DFT results

Formula  Space group  Theory  Result
rhombohedral LaH2I  No. 166  SevenNet-0+D3(BJ) (machine-learned potential)  C44 4.28 GPa; Poisson's ratio (Voigt–Reuss–Hill average) 0.295
mu-Ta6Ni7  -  EAM (force field)  C44 34.93 GPa; Poisson's ratio (Voigt–Reuss–Hill average) 0.356; vL (polycrystal) 4.070 km s⁻¹; transverse elastic wave velocity in the polycrystal 1.926 km s⁻¹; Debye temperature ΘD from the average sound velocity 270.0 K
TiPd5Cu2  I4/mmm  PET-MAD-S 1.6 (machine-learned potential)  C44 89.91 GPa; Poisson's ratio (Voigt–Reuss–Hill average) 0.304; vL (polycrystal) 4.796 km s⁻¹; transverse elastic wave velocity in the polycrystal 2.546 km s⁻¹; Debye temperature ΘD from the average sound velocity 350.6 K
tetragonal MnGaSi  No. 139  PET-OMat-S (machine-learned potential)  C44 61.91 GPa; Poisson's ratio (Voigt–Reuss–Hill average) 0.269; vL (polycrystal) 5.989 km s⁻¹; transverse elastic wave velocity in the polycrystal 3.366 km s⁻¹; Debye temperature ΘD from the average sound velocity 466.8 K
rhombohedral Po2Bi2S  No. 166  DFT-LDA  C44 29.24 GPa; Poisson's ratio (Voigt–Reuss–Hill average) 0.280
BaIrRhB2  I-4m2  SevenNet-l3i5 (machine-learned potential)  C44 10.96 GPa; Poisson's ratio (Voigt–Reuss–Hill average) 0.340; vL (polycrystal) 4.008 km s⁻¹; transverse elastic wave velocity in the polycrystal 1.974 km s⁻¹; Debye temperature ΘD from the average sound velocity 251.7 K
Zr2Ta3C5  I4/mmm  MACE-MPA-0 (machine-learned potential)  C44 191.2 GPa; Poisson's ratio (Voigt–Reuss–Hill average) 0.234; vL (polycrystal) 7.446 km s⁻¹; transverse elastic wave velocity in the polycrystal 4.386 km s⁻¹; Debye temperature ΘD from the average sound velocity 634.2 K
trigonal PbHgSSe  No. 156  PET-MAD-S 1.6 (machine-learned potential)  C44 9.53 GPa; Poisson's ratio (Voigt–Reuss–Hill average) 0.370
Nb2Ru  Fmmm  MACE-MPA-0 (machine-learned potential)  C44 57.18 GPa; Poisson's ratio (Voigt–Reuss–Hill average) 0.390; vL (polycrystal) 5.592 km s⁻¹; transverse elastic wave velocity in the polycrystal 2.377 km s⁻¹; Debye temperature ΘD from the average sound velocity 313.6 K
rhombohedral Y2CSe  No. 166  r2SCAN meta-GGA  C44 76.62 GPa; Poisson's ratio (Voigt–Reuss–Hill average) 0.213; vL (polycrystal) 6.022 km s⁻¹; transverse elastic wave velocity in the polycrystal 3.638 km s⁻¹; Debye temperature ΘD from the average sound velocity 439.6 K
rhombohedral AlMgZnSbO6  No. 146  SevenNet-l3i5+D3(BJ) (machine-learned potential)  C44 89.99 GPa; maximum phonon frequency at Γ (simulation cell) 722.8 cm^-1; mixing enthalpy with respect to R3 AlZn2SbO6 and R3 AlMg2SbO6 0.031 meV per atom; Poisson's ratio (Voigt–Reuss–Hill average) 0.280; vL (polycrystal) 7.601 km s⁻¹; transverse elastic wave velocity in the polycrystal 4.202 km s⁻¹
tetragonal In4SbSe3  No. 139  PET-MAD-S 1.6 (machine-learned potential)  C44 23.68 GPa; Poisson's ratio (Voigt–Reuss–Hill average) 0.286; vL (polycrystal) 3.763 km s⁻¹; transverse elastic wave velocity in the polycrystal 2.059 km s⁻¹; Debye temperature ΘD from the average sound velocity 231.4 K
rhombohedral MgHf2C  No. 166  SevenNet-0 (machine-learned potential)  C44 18.45 GPa; Poisson's ratio (Voigt–Reuss–Hill average) 0.339; vL (polycrystal) 3.901 km s⁻¹; transverse elastic wave velocity in the polycrystal 1.927 km s⁻¹; Debye temperature ΘD from the average sound velocity 243.1 K
Ru2Co3Ni5  P3m1  PET-OMat-S (machine-learned potential)  C44 78.93 GPa; Poisson's ratio (Voigt–Reuss–Hill average) 0.308
tetragonal BaGeP2  No. 122  PET-OMAD-S (machine-learned potential)  C44 15.56 GPa; Poisson's ratio (Voigt–Reuss–Hill average) 0.311; vL (polycrystal) 4.065 km s⁻¹; transverse elastic wave velocity in the polycrystal 2.129 km s⁻¹; Debye temperature ΘD from the average sound velocity 241.9 K
tetragonal TaVSi  No. 129  PET-OMat-S (machine-learned potential)  C44 109.1 GPa; Poisson's ratio (Voigt–Reuss–Hill average) 0.330